Calculated properties

compound  space group  case  functional  remark  result
rock-salt SnTe  Fm-3m  Cd substituting for Sn, 1 in 16  GGA-PBEsol  -  theoretical E_gap (HOMO-LUMO) 0.000 eV
GaAlS3  Cmc21  freestanding sheet, 1L  rVV10  -  electron affinity χ 4.1 eV
AgSn5  Fmmm  -  HSE  -  DOS within ~0.4 eV of E_F 0.393 states/eV per atom
CuSiO3  Pmma  Sn substituting for Si, 12.5% Sn  rVV10  not the ground state  net spin magnetization integrated over the cell 8 Bohr magnetons; largest single-site spin moment (m_max) 0.661 Bohr magnetons
(110)-oriented HfPd2Au surface  P4/mmm  7.3 Å thin film  MACE-MPA-0 (machine-learned potential)  -  surface energy 1.1 J m⁻²
Cr3HfTi2N6  P3m1  neutral N vacancy (site 4 of 6), 48-atom cell  BEEF-vdW  -  DOS within ~0.4 eV of E_F 0.413 states/eV per atom; spin polarization near the Fermi level 8.30 %; net spin magnetization integrated over the cell 30.07 Bohr magnetons; largest single-site spin moment (m_max) 2.592 Bohr magnetons
In4PAsSb2  Amm2  -  r²SCAN  -  formation energy -0.3 eV/atom
Sn3Ge2Si  I-4m2  (100) surface, 6.5 Å film, hydrogen-capped  DFT-LDA  -  electron affinity χ 3.5 eV
ScAgGa  P63/mmc  -  r2SCAN+rVV10  -  DOS within ~0.2 eV of E_F 0.651 states/eV per atom
CaZrIr2  P4/mmm  neutral Zr-on-Ir antisite, 32-atom cell  GGA-PBEsol  -  DOS within ~0.4 eV of E_F 0.518 states/eV per atom
(10-10)-oriented Ti2Ge surface  P-62m  11.9 Å thin film  HSE  -  theoretical VBM–CBM gap 0.0 eV
WTi2VC4  C2/m  -  HSEsol  -  theoretical VBM–CBM gap 0.0 eV
La3TiPd12  P4/mmm  -  GGA-PBEsol  -  DOS within ~0.4 eV of E_F 0.319 states/eV per atom
(10-11)-oriented Sr2P surface  R-3m  11.2 Å thin film  HSE  -  theoretical VBM–CBM gap 0.0 eV
PtPdCuSn  I-4m2  Ga substituting for Pt, 1 in 8  r²SCAN  -  energy of substitution 1.4 eV
BaSrSe2O6  R-3  -  HSE  -  theoretical widest gap in the density of states around E_F 5.722 eV; theoretical E_gap (HOMO-LUMO) 5.722 eV